{"formula": "IrMnCoSi", "sg": "F-43m", "xc": "DFT (PBE)", "formation energy [eV/atom]": -0.47}
{"formula": "HfTaMo2", "sg": "P4/mmm", "xc": "DFT (PBEsol)", "formation energy [eV/atom]": -0.09}
{"formula": "Mg3NH3", "sg": "Pm-3m", "xc": "DFT-LDA", "formation energy [eV/atom]": -0.71}
{"formula": "cubic perovskite LaInO3", "xc": "optB88-vdW", "remark": "doubtful: it includes the strain energy of another functional's geometry", "formation energy [eV/atom]": -2.48}
{"formula": "ordered In1.5Al0.5O3", "sg": "Cm", "xc": "SevenNet-0 (machine-learned potential)", "remark": "doubtful: it relaxed to a cell whose proportions differ from the given one's by over 8%", "formation energy [eV/atom]": -1.83}
{"formula": "WTi3O8", "sg": "C2/m", "xc": "TPSS", "remark": "doubtful: it includes the strain energy of another functional's geometry", "formation energy [eV/atom]": -2.73}
{"formula": "TaSiC2", "sg": "P3m1", "xc": "LAK", "remark": "doubtful: it includes the strain energy of another functional's geometry", "formation energy [eV/atom]": -0.02}
{"formula": "ordered CdS0.5Se0.5", "sg": "R-3m", "xc": "DFT (PBEsol)", "formation energy [eV/atom]": -0.50}